First-principles data

surface reaction CH$_3$CH$_2$I_ads → C$_2$H$_5$_ads + I_ads on Ru(0001) with 4.9 × 10¹⁴ cm⁻² of preadsorbed I, 1.02 nm² cell by RPBE//rev-vdW-DF2 (remark: any barrier to entering the layer is left out; further bonds break past the saddle) => apparent activation energy relative to the gas-phase reactant 1.02 eV
reaction Ir(MeCp)(cod)* → Ir(cyclo[CCH2CH2CHCHCH2CH2CH])(MeCp)* + H* on Ir(111) precovered with 5.0 O per nm², 1.61 nm² cell, cod: 1,5-cyclooctadiene by r2SCAN+rVV10//rev-vdW-DF2 (remark: the same calculation in rev-vdW-DF2 missed its lab check on clean surfaces' barriers; any barrier to entering the layer is left out) => apparent activation energy relative to the gas-phase reactant -1.04 eV
HCOOH* dissociation into HCO* and OH* on I-precovered Mo(110) (5.3 I/nm²), 1.12 nm² cell by RPBE//rev-vdW-DF2 (remark: the layer rearranges into a higher form than its reference, and a lower one may exist; any barrier to entering the layer is left out) => apparent activation energy relative to the gas-phase reactant 0.76 eV
*CH$_3$CH$_2$I → *C$_2$H$_5$ + *I on Rh(111) predosed with chlorine to 6.0 atoms nm⁻², 1.01 nm² cell by optB88-vdW//rev-vdW-DF2 (remark: the same calculation in rev-vdW-DF2 missed its lab check on clean surfaces' barriers; any barrier to entering the layer is left out) => apparent activation energy relative to the gas-phase reactant -0.23 eV